First-principles data

bare (110)-oriented Mo, band of the antisymmetric deformation of CH3 bonded to N (the higher in wavenumber of 2 such; 2 modes per cell) at the reacting site before the step NMe2* → MeN=CH2* + H* (earlier: NMe2 is adsorbed alone), 1.1 nm² supercell by rev-vdW-DF2 (remark: such values missed their lab check in r2SCAN+rVV10) -> ω_harm (intensity-weighted mean) 1431 cm⁻¹
cubic yttria, Sb atom occupying an Y lattice site, Y site with O coordination number 6 and average bond distance 2.28 Å, supercell moment 1 μB for charge +1, 0 μB for charge 0 by DD-r2SCAN (remark: one charge is never the lowest (negative U); such values missed their lab check) -> emission bandwidth at 0 K for electron capture by a center of charge +1 0.60 eV
amorphous Ga-Zn oxide (Ga:Zn = 5:1), O atom (neighbours Ga at 1.89 Å (which has 5 O), Ga at 2.00 Å (5 O), Zn at 2.06 Å (5 O), Ga at 2.07 Å (5 O); 3.49 Å from the defect) at interstitial H (charge -1; as H on metal; nearest metals Ga at 1.6 Å, Ga at 2.7 Å, Ga at 3.2 Å, Ga at 3.2 Å and Zn at 3.4 Å) by LAK on r2SCAN geometries (remark: such values missed their lab check; a learned potential made the glass; usually not the lowest form at this charge; includes a lasting rearrangement of the glass) -> C_Q(¹⁷O) 2.87 MHz, electric-field-gradient (EFG) asymmetry η 0.30
reaction Cu(hfac)(cod)* → Cu(cyclo[CH2CH2CHCHCH2CHCHCH])(hfac)* + H* on Al-terminated θ-CuAl2(001) precovered with 1.6 CH3CH(CH2)CH3 per nm², 1.83 nm² cell, cod: 1,5-cyclooctadiene, hfac: hexafluoroacetylacetonate by optB88-vdW//rev-vdW-DF2 (remark: the same calculation in rev-vdW-DF2 missed its lab check on clean surfaces' barriers; the surface itself rearranges; an adsorbed state may be short-lived; it may split as it lands; the layer has a lower arrangement that the search missed) -> energy barrier for the surface reaction from the adsorbed initial state 1.46 eV
gaseous GaH2(hmds), name: (bis(trimethylsilyl)amido)dihydridogallium by ωB97M-V without VV10//ωB97X-D3(BJ) (remark: not checked against measurements) -> rotationally averaged electronic polarisability in the static limit 23.5 Å^3
α-cristobalite SiO2(101) with 4.9 single silanols per nm², band of the Si-O stretch of OH bonded to Si (mixed with the motion of the slab's own bonds; 3 modes per cell) at the reacting site after the step O-HfCl3* + O → O-HfOCl2* + Cl (earlier: HfCl4 binds at O-H and loses Cl as HCl), 1.6 nm² cell by DFT-PBEsol (remark: the product may have lower forms) -> mean bond distance of the stretching bonds 1.621 angstrom
the aqueous cleavage of the Si-O bond of SiF2-O in the ring SiF2O(SiH2O) (a cluster model of strained SiO2) by H3PO4, 3 further explicit waters, etchant at 1 mol/L, associative path by ωB97M-V/SMD//B3LYP-D4 (remark: this method missed its lab check) -> free energy ΔG of the fourth reaction intermediate referenced to infinitely separated reactants (adduct, 25 °C) -22.1 kJ/mol, Gibbs free energy of the fifth transition state (Si–O bond cleavage) relative to the separated reactants at 25 °C -18.4 kJ/mol, Gibbs free energy of the product complex relative to the separated reactants at 25 °C -95.2 kJ/mol
Ti(OH)3-OSi(OH)3 (cluster model of titanium silicate) undergoing acid hydrolysis of its Ti-O bond by H3O⁺ in water, 3 additional explicit water molecules, 1 M etchant, hydrolysis by r2SCAN-D4/SMD//B3LYP-D4 (remark: this method missed its lab check; the change with temperature is unreliable; the metal has fewer neighbors than in many solids, so may react far more easily than its film; the metal may hold too few waters; ωB97M-V's barriers on metals are below measured ones; forms with a further bridge, which can be much lower, were left out) -> base-10 logarithm of the per-bond Eyring rate in s⁻¹ at 80 °C and an etchant concentration of 1 mol L⁻¹ 6.4, base-10 logarithm of the per-bond Eyring rate in s⁻¹ at 160 °C and an etchant concentration of 1 mol L⁻¹ 5.5